At the BEEF-vdW, on RPBE's structures level, a (110) slab of IrCu2Zn in Cmcm, #63 shows a BEEF-vdW oxygen adsorption energy E_ads of 0.83 eV, a BEEF-vdW-computed energy of adsorption for CO of -2.01 eV and a difference in adsorption energies (O minus CO) at the BEEF-vdW level of 2.84 eV.
According to BEEF-vdW, on RPBE's structures, a (001) slab of MnCoPt2 in P2/m, #10 (slab: large) has a BEEF-vdW oxygen adsorption energy E_ads of -0.11 eV.